Calculated properties

[r²SCAN] hexagonal Sr-In compound SrIn5 (space group P6/mmm): N_4d(EF) of Sr in states/(eV·Sr atom) = 0.46, N_5s(EF) of In in states/(eV·In atom) = 0.090, N_5p(EF) of In in states/(eV·In atom) = 0.36
[r²SCAN] orthorhombic barium lanthanum nickel germanide BaLaNi2Ge4 (space group Amm2): N_5d(EF) of Ba in states/(eV·Ba atom) = 0.35, N_5d(EF) of La in states/(eV·La atom) = 0.51, N_4f(EF) of La in states/(eV·La atom) = 0.081, N_3d(EF) of Ni in states/(eV·Ni atom) = 0.61, N_4s(EF) of Ge in states/(eV·Ge atom) = 0.046, N_4p(EF) of Ge in states/(eV·Ge atom) = 0.31
[r²SCAN+rVV10] monoclinic calcium indium tin telluride CaIn2SnTe4 (space group P2/m): N_5p(EF) of Te in states/(eV·Te atom) = 0.40
[r²SCAN] HfTiMoAl (space group P4mm): N_5d(EF) of Hf in states/(eV·Hf atom) = 0.46, N_3d(EF) of Ti in states/(eV·Ti atom) = 0.56, N_4d(EF) of Mo in states/(eV·Mo atom) = 0.67, N_3p(EF) of Al in states/(eV·Al atom) = 0.29